Calculations on BiPtCa (space group No. 216) with r2SCAN+rVV10 yield a wavelength (dip in reflectance) of 610 nm and a reflectance (dip in reflectance) of 26 %. Calculations on AuTlPSe$_{2}$S (space group No. 12) with r2SCAN+rVV10 yield a formation energy of -0.29 eV/atom. With DFT-r2SCAN, we obtain for Ti$_{2}$Ga$_{2}$La$_{8}$O$_{19}$ (space group No. 6) an electrons per atom (filled shells, Ga 4p) of 0.8, a band centre from the valence band top (filled shells, Ga 4p) of -2.89 eV, an electrons per atom (filled shells, Ti 3d) of 2.0, a band centre from the valence band top (filled shells, Ti 3d) of -2.97 eV, an electrons per atom (filled shells, O 2p) of 4.8 and a band centre from the valence band top (filled shells, O 2p) of -1.82 eV. Calculations on C16H16Br2O4S2 (space group C2/c) with r2SCAN+rVV10 yield an energy above hull of 267 meV/atom, a cohesive energy of 4.68 eV/atom and a density of 1.96 g/cm³.